Benchmark for YB6 (Pm-3m)

Young's modulus. Calculations give 219 GPa with r2SCANh, 211 GPa with revPBE+D3, 201 GPa with PBE0, 208.8 GPa with DFT (PBEsol), 203 GPa with B3LYP, 223 GPa with r2SCAN meta-GGA, 215 GPa with HSE06 hybrid DFT, 203 GPa with DFT (PBE), 218 GPa with MS2, 205 GPa with vdW-DF3-opt2, 223 GPa with SCAN, 211 GPa with PBE+D3, 197 GPa with BEEF-vdW and 217 GPa with DFT-LDA. In the lab it is 383 GPa.

Density. Calculations give 3.73 g/cm³ with r2SCAN meta-GGA, 3.75 g/cm³ with r2SCAN+rVV10, 3.77 g/cm³ with DFT (PBEsol), 3.71 g/cm³ with DFT (PBE) and 3.869 g/cm³ with DFT-LDA. Experiment gives 3.67 g/cm³ (CaB6 type), 3.72 g/cm³ (cubic, theoretical density), 3.7 g/cm³ and 3.71 g/cm³ (nominal MB6, borothermal reduction, pycnometry).

Lattice constant a. Calculations give 4.098 Å with DFT (PBE), 4.041 Å with DFT-LDA, 4.125 Å with RPBE, 4.082 Å with HSE06 hybrid DFT, 4.067 Å with PBE+D3, 4.047 Å with HSE06+D3, 4.123 Å with vdW-DF2, 4.122 Å with BLYP, 4.097 Å with BEEF-vdW, 4.089 Å with r2SCAN meta-GGA, 4.092 Å with vdW-DF-cx, 4.08 Å with PBE0, 4.085 Å with r2SCAN+rVV10 and 4.076 Å with DFT (PBEsol). Measurements give 4.102 Å (CaB6 type, single crystal, X-ray diffraction), 4.08 Å (CaB6 type) and 4.113 Å (cubic, CsCl type).